Simulation summary

Ag$_{2}$AlBO$_{4}$ (100) surface (space group I$\bar{4}$, #82), 7.2 Å slab | DFT (r2SCAN) | mean distance to the nearest neighbour: 1.691 Å | distance between the film's outermost nuclei: 7.110 Å | shortest distance between two atoms: 1.431 Å